DFT results

Compound; Symmetry; Method; Polycrystalline transverse sound velocity [km/s]; Debye temperature from elastic wave velocities [K]
Ag2Zn2TeO6; C2/m, no. 12; r2SCAN; 2.002; 278.8
NaAgLiRhH6; F-43m, no. 216; LDA; 2.693; 440.9
YAlN2; C2/m; LDA; 3.732; 523.2
KRb3Ag4Se4; I4mm, no. 107; PET-MAD-S 1.6 (machine-learned potential); 1.591; 174.5
In3BSbPAs2; Cm, no. 8; PBEsol; 2.073; 237.7
Pb3SnSe3S; Cm, no. 8; PBEsol; 1.968; 216.9
BeCu2SnSeS3; P1; SevenNet-0 (machine-learned potential); 2.319; 288.2
Ba2SrH3O3Br3; R3, no. 146; MACE-MPA-0 (machine-learned potential); 1.430; 171.0
Ca6CuAu2Bi3; Immm, no. 71; PBEsol; 1.948; 217.4
Rb2MgO2; Ibam, no. 72; HSE06; 1.820; 227.6
Be2SnPbPAs3; P1, no. 1; MACE-MPA-0 (machine-learned potential); 2.379; 280.5
Mn2Fe4Al3Sn3; Imm2, no. 44; MACE-MPA-0 (machine-learned potential); 2.660; 344.9
Ga2AlPSb2; Imm2, no. 44; PBEsol; 2.704; 303.4
LuScTi4Co6; I4/mmm, no. 139; MACE-MPA-0 (machine-learned potential); 2.651; 365.3
Al3Se2S2; C2/m, no. 12; HSE06; 3.356; 415.7
HfZr3N4Se2; Cm, no. 8; PET-OMat-S (machine-learned potential); 3.363; 447.4
BeZnHg4TeSe5; Cm; PBEsol; 1.592; 179.4
Fr2Na3I2Cl3; Cm, no. 8; PET-MAD-S 1.6 (machine-learned potential); 1.162; 116.8
Na2LaBiTe3S; Pm; PET-OMat-S (machine-learned potential); 1.622; 168.8
Mn2FePt9; P-3m1, no. 164; r2SCAN; 2.294; 311.2
InAlBSb3; Cm, no. 8; PBEsol; 2.454; 272.9
Sr4SeTe3; Cmmm; LDA; 2.236; 229.8
ordered CrSn1.5Ge0.5; Amm2, no. 38; PET-OMat-S (machine-learned potential); 2.547; 325.6
RbK3AuICl2; Pm, no. 6; PBEsol; 1.455; 146.1